DFT results

HSE06 run on NiC2N2SeS [Cm], +3% uniaxial strain along [010], other dimensions held finished: computed band gap = 2.46 eV
r2SCAN run on HfPt2Ga [P63/mmc] finished: frequency of the lowest Γ-point optical mode (negative values denote imaginary frequencies) = 61.85 1/cm
PET-MAD-S 1.6 (machine-learned potential) run on Hf₂N₂Se [Immm] finished: atomic volume = 17.5 Å³/atom
r2SCAN run on MnCo2Sn [Fm-3m], +3% uniaxial strain along [110], other dimensions held finished: frequency of the lowest Γ-point optical mode (negative values denote imaginary frequencies) = 186.7 1/cm
PET-OMat-S (machine-learned potential) run on CsK₂H₆N₃ [Cm] finished: largest normal-mode wavenumber at the simulation cell's Brillouin-zone center = 3371 1/cm
LDA run on CoPdSi₄ [R-3m] finished: atomic volume = 13.8 Å³/atom
HSE06 run on Sn₂GeSi₅ [P3m1] (remark: doubtful) finished: computed band gap = 0.23 eV
r2SCAN run on CoAg₇ [I4/mmm] (remark: not the ground state) finished: ρ_calc = 10.12 g/cm3, mean distance to the closest neighbouring atom = 2.835 Å, unit cell dimension a = 4.076 Å, unit-cell edge length c = 16.08 Å, Ag-site bond length averaged over the 12 nearest neighbours = 2.874 Å